cubic Cd4Se3S [P-43m]
functional: PBE
formation energy: -0.63 eV per atom

SnSi5C4Ge2 [P3m1]
functional: GFN1-xTB (tight binding)
density of states within about 0.4 eV of the Fermi level: 0.139 states/eV per atom

orthorhombic WMoSSe3 [Pmn2_1]
functional: HSE06@PBE
calculated widest gap near the Fermi level: 1.293 eV
calculated gap between filled and empty levels: 1.293 eV

monoclinic SnHgSeTe [Pm], indium atom occupying a mercury lattice site (next to 1 Se and 5 Te), -1.6% biaxial strain in the (100) plane ({100} in the parent tetragonal cell), 1/8 doping
functional: rVV10
density of states within about 0.4 eV of the Fermi level: 0.348 states/eV per atom

germanium monohydride (GeH), neutral hydrogen monovacancy in a sheet, 36 atoms per supercell
functional: rev-vdW-DF2
remark: doubtful
work function: 4.80 eV

ScTaO4 [C2/m], (001) surface, 6.5 Å film
functional: MACE-MPA-0 (machine-learned potential)
surface energy: 0.61 J/m²

monoclinic iron orthotantalate (FeTaO4) [P2_1/c], neutral oxygen self-interstitial, supercell size: 36 atoms, reference: pure elements
functional: WC
remark: doubtful: it includes the strain energy of another functional's geometry
formation energy: 1.09 eV

MoReS4 [C2/m]
functional: PBE+D3(BJ)
lattice constant a: 24.68 Å
lattice constant b: 3.115 Å
lattice constant c: 5.444 Å
density: 6.675 g/cm³
mean distance to the nearest neighbour: 2.387 Å
β of the conventional cell: 102.6 °

LiCaMg2 [P4/mmm], neutral Li-on-Mg antisite, 32-atom cell, from the pure elements
functional: PET-MAD-S 1.6 (machine-learned potential)
formation energy: 0.14 eV

HfGeO4 [Cmmm], (100) surface, 9.8 Å film
functional: PBE
electron affinity: 6.86 eV

WMoSe4 [P-6m2], Ta substituting for W, 1 in 4
functional: r2SCAN+D3(BJ)
remark: doubtful: the moment doesn't fit the electron count, so bands are partly filled on this k-mesh
net spin moment of the cell: 0.625 μB
largest spin moment on one atom: 0.106 μB

SrTiO3 [P4/mmm], V substituting for Ti, under +1.5% of biaxial strain in the (001) plane, 16.7% V
functional: PBEsol
net spin moment of the cell: 1 μB
largest spin moment on one atom: 0.551 μB

rhombohedral HfZrC2 [R-3m]
functional: PBEsol
lattice constant a: 3.282 Å
lattice constant c: 16.07 Å
density: 9.762 g/cm³
mean distance to the nearest neighbour: 2.317 Å
shortest distance between two atoms: 2.313 Å

trigonal Ge7C [P3m1]
functional: PBEsol
formation energy: 0.35 eV per atom

CuAu-type InGaAs2, neutral indium antisite on the gallium site, 32 atoms per supercell
functional: LDA
mean outward shift of the defect site's first shell of neighbours: 0.127 Å
largest shift of a host atom: 0.127 Å

monoclinic Ga5P4As [Cm]
functional: MACE-MPA-0 (machine-learned potential)
volume: 21.4 Å³ per atom

orthorhombic PdNiSi2 [Pmc2_1]
functional: PBEsol
density of states within about 0.2 eV of the Fermi level: 0.259 states/eV per atom

MoSTe [Cm]
functional: PET-OMAD-S+D3(BJ) (machine-learned potential)
volume: 19.8 Å³ per atom

cubic Sc4Ir7Si6 [Im-3m], neutral scandium antisite on the silicon site, 34 atoms per supercell
functional: LAK
density of states within about 0.4 eV of the Fermi level: 0.399 states/eV per atom

rhombohedral Zn2PBr [R3m]
functional: PET-OMAD-S+D3(BJ) (machine-learned potential)
lowest optical phonon at the zone centre (negative if imaginary): 43.38 cm⁻¹

tetragonal Ga3As2P [I-4m2], (100) slab, thickness t = 8.0 Å
functional: PBE0@PBE
electron affinity: 3.39 eV

β-silver(I) telluride, (001) slab, thickness t = 15.2 Å
functional: PBEsol
surface energy: 0.50 J/m²

orthorhombic lead(II) selenide (PbSe) [Cmcm], two-dimensional crystal, 3 ML
functional: PBE0@PBE
ionization energy: 5.14 eV

C49-titanium disilicide, (001) slab, thickness t = 5.4 Å
functional: PBE
mean distance to the nearest neighbour: 2.492 Å
distance between the film's outermost nuclei: 3.784 Å
shortest distance between two atoms: 2.377 Å